Computed values

Task: estimate the ωB97M-V//r2SCAN+rVV10 result for the reaction [C8H17O3P]H* + HfCp(NMe2)3 → [C8H17O3P]Hf(C5H5)(NMe2)2* + HNMe2 (HfCp(NMe2)3 = (cyclopentadienyl)tris(dimethylamido)hafnium) at a full inhibitor layer of octylphosphonic acid (bound by OctPO3H2 + OH* → PC8H17O3* + H* + H2O; 5.0 per nm²), less one molecule per cell, on amorphous HfO2 with 6.7×10¹⁴ OH/cm² (1.19 nm² cell) (remark: not checked against measurements; from a constrained structure, not a true saddle; one patch of a glass that a learned potential made; the reference layer relaxed to a lower form).
Answer: transition-state energy (relative to the separated reactants) 3.47 eV and activation barrier (from the adsorbed state) 4.34 eV